* germanium selenide, free-standing 2D crystal: HSE06@PBE ionization potential (IP) 4.39 eV
* indium monosulfide, free-standing 2D crystal, isotropic in-plane strain of -1%: rSCAN ionization potential (IP) 6.02 eV
* SnSSe, sheet: DFT-PBEsol ionization potential (IP) 6.15 eV
* InTe, sheet, on the lattice of InSe: DFT-PBE ionization potential (IP) 4.88 eV